When Ba3B6O11(OH)2 (Pc, #7) is calculated with r2SCAN meta-GGA, the strongest infrared line is 1020 cm-1, the strongest infrared line's intensity is 2436 km/mol, the total infrared intensity is 21406 km/mol and the highest polar longitudinal frequency is 3437 cm-1.
When pseudobrookite Sc2TiO5 is calculated with r2SCAN meta-GGA, the strongest infrared line is 405 cm-1, the strongest infrared line's intensity is 2391 km/mol, the total infrared intensity is 10974 km/mol and the highest polar longitudinal frequency is 861 cm-1.
We ran r²SCAN+rVV10 and r²SCAN on Ba2GaSbO (P21/m, #11) and found that its strongest infrared line is 479 cm-1, its strongest infrared line's intensity is 863 km/mol, its total infrared intensity is 2300 km/mol and its highest polar longitudinal frequency is 517 cm-1.
When YCuOSe (P4/nmm, #129) is calculated with r2SCAN meta-GGA, the strongest infrared line is 373 cm-1, the strongest infrared line's intensity is 1388 km/mol, the total infrared intensity is 2609 km/mol and the highest polar longitudinal frequency is 581 cm-1.
We ran r2SCAN meta-GGA on Sr2Sc2O5 (C2/m) and found that its strongest infrared line is 498 cm-1, its strongest infrared line's intensity is 1522 km/mol, its total infrared intensity is 7540 km/mol and its highest polar longitudinal frequency is 719 cm-1.
When BaGd2S4 (Pnma, #62) is calculated with r²SCAN+rVV10 and HSE06, the strongest infrared line is 186 cm-1, the strongest infrared line's intensity is 1189 km/mol, the total infrared intensity is 3303 km/mol and the highest polar longitudinal frequency is 332 cm-1.
We ran r2SCAN meta-GGA on Li4Sr3Si2N6 (C2/m, #12) and found that its strongest infrared line is 813 cm-1, its strongest infrared line's intensity is 2561 km/mol, its total infrared intensity is 12957 km/mol and its highest polar longitudinal frequency is 913 cm-1.
When Nb2Pt3S8 (Pbam) is calculated with r2SCAN meta-GGA, the strongest infrared line is 325 cm-1, the strongest infrared line's intensity is 553 km/mol, the total infrared intensity is 1395 km/mol and the highest polar longitudinal frequency is 405 cm-1.